DFT results

r2SCAN+rVV10 predicts that Sb_4 on bare Ge(100)-p(2×2) with tilted (buckled) dimers (lowest total energy among the structures sampled, no cluster-surface reaction) (remark: this method missed its lab check; may include a change of the surface itself; the intact adatom is only metastable) has a binding energy per atom relative to isolated adatoms (positive = bound) of 0.58 eV and an E_detach (one atom to an isolated adatom) of 1.10 eV.

PBEsol gives a 4-atom Nb cluster on bare β-Mo2N(001) (lowest form found, unreacted with the surface) (remark: the same calculation in r2SCAN+rVV10 missed its lab check) a binding energy per atom relative to isolated adatoms (positive = bound) of 0.71 eV and an excess energy per atom relative to the bulk metal of 0.90 eV.